DFT (r2SCAN) gives IrPt₃B₂ (iridium platinum boride) (space group C2/m) an absorption of a small sphere in water (400 to 700 nm) of 17 μm²/μm³ and an absorption of a small sphere in water (700 to 1350 nm) of 5.3 μm²/μm³.

DFT (r2SCAN) gives TlEuMo₂O₈ (thallium europium molybdenum oxide) (space group Pbcn) a sizes of spin moments (with spin-orbit coupling, Eu) of 5.91 μB and a net spin moment (with spin-orbit coupling) of 5.98 μB per formula unit.

DFT (r2SCAN) predicts that the Nb-V-Mo-Ru compound NbVMoRu (space group P4mm) has a plasma frequency of 4.24 eV, a rms Fermi velocity of 5.09 ×10⁵ m/s, a resistivity times mean free path of 15.3 ×10⁻¹⁶ Ω m², a lowest plasma frequency of 3.93 eV, a highest plasma frequency of 4.38 eV and a resistivity times mean free path along best axis of 15.0 ×10⁻¹⁶ Ω m².

r2SCAN+rVV10 gives the Ba-Al-Bi compound Ba₃AlBi₃ (space group Cmce) an electron effective mass of 0.54 electron masses.

DFT (r2SCAN) gives the La-Sc-Al compound LaSc₄Al₅ (space group P4/mmm) an interband ε2 (3 eV) of 13 and an interband ε2 (5 eV) of 5.8.

r2SCAN+rVV10 gives C₁₄H₂₀CuN₁₀O₈ (space group P1̄) an electrons per atom (filled shells, N 2p) of 2.9, a band centre from the valence band top (filled shells, N 2p) of -5.55 eV, an electrons per atom (filled shells, H 1s) of 0.6 and a band centre from the valence band top (filled shells, H 1s) of -6.41 eV.

r2SCAN with spin–orbit coupling predicts that Lu₂CBr₂ (space group P3̄m1) has a valence spin splitting of 0.00 meV, a valence spin splitting coefficient α of 0.00 eV Å, a conduction spin splitting of 0.00 meV and a conduction spin splitting coefficient α of 0.00 eV Å.

r2SCAN+rVV10 predicts that Fr₂YCuBr₆ (francium yttrium copper bromide) (space group Fm3̄m) has an electron density of states mass of 0.96 m_e, an effective density of conduction states at 300 K of 2.4e+19 per cm³, a distance to the next conduction band of 0.06 eV, a hole mass of 2.0 m_e, a hole density of states mass of 12 m_e and an effective density of valence states at 300 K of 9.8e+20 per cm³.

DFT (r2SCAN) predicts that the La-Ni-Pt-Ga compound LaNiPtGa₂ (space group P4/nmm) has a states at the Fermi level of 0.59 per eV per atom.

DFT (r2SCAN) predicts that the Sr-Mg-Ag-Zn compound Sr₂MgAg₂Zn (space group Ibam) has a plasma frequency of 4.27 eV, a rms Fermi velocity of 5.84 ×10⁵ m/s, a resistivity times mean free path of 17.4 ×10⁻¹⁶ Ω m², a lowest plasma frequency of 2.80 eV, a highest plasma frequency of 5.04 eV and a resistivity times mean free path along best axis of 13.1 ×10⁻¹⁶ Ω m².

DFT (r2SCAN) predicts that the La-Rh-Ga compound LaRhGa₅ (space group P4/mmm) (remark: metallic, and in good metals electrons carry most of the heat) has an electronic thermal conductivity by Wiedemann Franz at 300 K (PBEsol) of 39 W/(m K), a bulk over shear modulus of 1.63, a longitudinal sound speed of 4.66 km/s, a transverse sound speed of 2.71 km/s, a mean sound speed of 3.01 km/s, a Debye temperature of 333 K and a minimum lattice thermal conductivity of 0.78 W/(m K).

hybrid DFT (HSE06) predicts that Yb₂(C₃H₂O₆)₃·6H₂O (space group R32) has a theoretical least direct gap of 4.22 eV.

DFT (r2SCAN) gives the Ni-Ag-In compound NiAgIn₄ (space group P4/mmm) a width of hyperbolic range of 0.00 eV and a mean interband ε2 from 800 to 2500 nm of 29.

r2SCAN+rVV10 gives Na₂Y₂ZrSe₆ (sodium yttrium zirconium selenide) (space group C2/m) a volume of 26.3 Å³ per atom.

r2SCAN+rVV10 shifted to the HSE06 gap gives WMo3Te4Se4 (space group P3m1) a theoretical onset above band gap of 0.76 eV, an onset of direct absorption at 10 per μm of 1.64 eV, a direct absorption at 589 nm of 28 per μm and an efficiency of an ideal solar cell 0.5 μm thick by direct absorption of 13.2 %.

DFT (r2SCAN) gives Ni₁₂AlB₅ (nickel aluminum boride) (space group Immm) a reflectance (450 nm) of 56 %, a reflectance (550 nm) of 58 %, a reflectance (633 nm) of 60 % and a reflectance (650 nm) of 61 %.